Compound, Space group, Functional, Longitudinal wave velocity vl [km/s], Speed of sound (shear) [km/s], Debye temperature θD [K], measured
chromium tetraphosphide, C2/c, optB86b-vdW, 8.26, 5.13, 675, -
rhombohedral sulphur, -, PBE+D3, 3.22, 1.96, 221, "S (Fddd): Debye temperature = 180 K (calorimetric, from specific heat between 1/2 and 3/4 of the Debye temperature)"